formula & space group & functional & result \\
\hline
Rb4SrCl6 & R-3c & r2SCAN+rVV10 shifted to the HSE06 gap & long-wavelength index of refraction 1.58; high-frequency dielectric constant 2.51; refractive index at 589 nm 1.60; double refraction at long wavelengths 0.007; birefringence (λ = 589 nm) 0.007; Abbe coefficient 50 \\
C11H18O4 & P21 & r2SCAN + spin-orbit coupling & spin-splitting energy ΔE (VB) 0.00 meV; spin splitting of the conduction band 0.00 meV \\